## B2 NiAl (space group No. 221), C_{i}
r²SCAN results
binding energy of one added C atom: -2.83 eV
volume that one added C atom takes up: 9.3 Å³
change of the cell's net moment with one C atom added: 0.00 μB

## CaPd6Sn (space group Fm-3m), interstitial C
r²SCAN results
binding energy of one added C atom: -0.83 eV
volume that one added C atom takes up: 8.0 Å³
change of the cell's net moment with one C atom added: 0.00 μB